Within r²SCAN, the (110) facet of cubic Mg₃La (Fm-3m) (5.3 Å thick layer) (remark: doubtful: it includes the strain energy of another functional's geometry) is found to have a γ_surf of 0.8 J/m².
The (010) facet of monoclinic Te₂GeO₆ (P2₁/c) (10.3 Å thick layer) was studied in PBE+D3 (remark: doubtful: it includes the strain energy of another functional's geometry), where its γ_surf equals 1.0 J/m².